{"formula": "Hf2Se4TaTe2", "sg": "C2/m, no. 12", "case": "nanosheet, 1-layer-thick film", "xc": "rVV10", "formation energy [eV/atom]": -0.78}
{"formula": "Yb3GdCu8", "sg": "P-4m2", "xc": "MACE-MPA-0 (machine-learned potential)", "formation energy [eV/atom]": -0.24}
{"formula": "Hf3N7Ti2Zr2", "sg": "C2/m, no. 12", "xc": "rev-vdW-DF2", "remark": "doubtful: it includes the strain energy of another functional's geometry", "formation energy [eV/atom]": -2.04}
{"formula": "Cd2PoS", "sg": "I-42d, no. 122", "xc": "PET-MAD-S 1.6 (machine-learned potential)", "formation energy [eV/atom]": -0.56}
{"formula": "Ba2MnO6Zr", "sg": "Fm-3m, no. 225", "xc": "r2SCAN", "remark": "not the ground state", "formation energy [eV/atom]": -3.09}
{"formula": "Au2HfPd", "sg": "Pmmn, no. 59", "xc": "HSE06", "remark": "doubtful: it includes the strain energy of another functional's geometry", "formation energy [eV/atom]": -0.69}
{"formula": "AlCo3Nb2", "sg": "P6_3/mmc, no. 194", "xc": "PBEsol", "formation energy [eV/atom]": -0.33}
{"formula": "CaMn2Bi2", "sg": "P21/m", "xc": "SevenNet-l3i5 (machine-learned potential)", "remark": "not the ground state", "formation energy [eV/atom]": -0.08}
{"formula": "La3N3Ni2P2", "sg": "I4/mmm, no. 139", "xc": "SevenNet-0 (machine-learned potential)", "formation energy [eV/atom]": -1.12}
{"formula": "Mn2Al", "sg": "I4/mmm", "xc": "TM", "remark": "doubtful: it includes the strain energy of another functional's geometry", "formation energy [eV/atom]": -0.24}
{"formula": "NbPRh", "sg": "Pnma, no. 62", "xc": "PBEsol", "formation energy [eV/atom]": -1.00}
{"formula": "Ta4NbV3W4Mo4", "sg": "Amm2", "xc": "TM", "remark": "doubtful: it includes the strain energy of another functional's geometry", "formation energy [eV/atom]": -0.09}
{"formula": "Br6Tl2W", "sg": "I4/m, no. 87", "xc": "PBEsol", "formation energy [eV/atom]": -0.72}
{"formula": "CGePbSi7", "sg": "Pm, no. 6", "xc": "PBEsol", "formation energy [eV/atom]": 0.30}
{"formula": "Ge3Pt6Si", "sg": "Amm2, no. 38", "xc": "PBEsol", "formation energy [eV/atom]": -0.52}
{"formula": "Bi3SbSn3", "sg": "P-1, no. 2", "xc": "PBEsol", "formation energy [eV/atom]": 0.02}